Q: What does r2SCAN give for Ni2Co4Al3 (space group P-3m1, trigonal) (on the lattice of Ti2Co4Al3)?
A: The density of states within about 0.2 eV of the Fermi level is 0.623 states/eV per atom, the spin polarisation near the Fermi level is -47.04 % and the largest spin moment on one atom is 1.613 μB.

Task: estimate the HSE06 result for LiFeI4 (space group P2/m, monoclinic).
Answer: net moment 0.8 μB/atom